compound; symmetry; theory; remark; highest optical phonon frequency at Γ [cm⁻¹]
LiSc2In; Cmcm; PET-OMAD-S (machine-learned potential); without LO-TO splitting; 356